First-principles data

Task: estimate the r2SCAN+rVV10 result for CsYbGaTe3 (Cmcm).
Answer: mean net atomic charge of Cs from Bader analysis 0.78 e, mean net atomic charge of Yb from Bader analysis 1.52 e, mean net atomic charge of Ga from Bader analysis 0.59 e and mean net atomic charge of Te from Bader analysis -0.97 e

Task: estimate the r2SCAN+rVV10 result for C14H32MgN10O16 (P-1).
Answer: mean net atomic charge of Mg from Bader analysis 1.78 e, mean net atomic charge of C from Bader analysis 1.03 e, mean net atomic charge of O from Bader analysis -1.21 e, mean net atomic charge of N from Bader analysis -1.11 e and mean net atomic charge of H from Bader analysis 0.44 e

Task: estimate the r2SCAN result for WIrP (Pnma).
Answer: mean net atomic charge of W from Bader analysis 0.96 e, mean net atomic charge of Ir from Bader analysis -0.66 e and mean net atomic charge of P from Bader analysis -0.31 e

Task: estimate the r2SCAN+rVV10 result for C18H10O4 (P-1).
Answer: mean net atomic charge of C from Bader analysis 0.21 e, mean net atomic charge of H from Bader analysis 0.09 e and mean net atomic charge of O from Bader analysis -1.18 e

Q: What does r2SCAN give for Sr2Mg2Zn3 (C2/m)?
A: The mean net atomic charge of Sr from Bader analysis is 1.25 e, the mean net atomic charge of Mg from Bader analysis is 1.13 e and the mean net atomic charge of Zn from Bader analysis is -1.59 e.

Q: What does r2SCAN give for ScCoRuSi2 (I-4m2)?
A: The mean net atomic charge of Sc from Bader analysis is 1.67 e, the mean net atomic charge of Co from Bader analysis is -0.51 e, the mean net atomic charge of Ru from Bader analysis is -1.59 e and the mean net atomic charge of Si from Bader analysis is 0.22 e.

Q: What does r2SCAN give for LaRu2Al3 (Cmcm)?
A: The mean net atomic charge of La from Bader analysis is 1.43 e, the mean net atomic charge of Ru from Bader analysis is -2.74 e and the mean net atomic charge of Al from Bader analysis is 1.35 e.

Task: estimate the r2SCAN+U result for LiMn2O4 (C2/m).
Answer: mean net atomic charge of Li from Bader analysis 0.90 e, mean net atomic charge of Mn from Bader analysis 1.91 e and mean net atomic charge of O from Bader analysis -1.18 e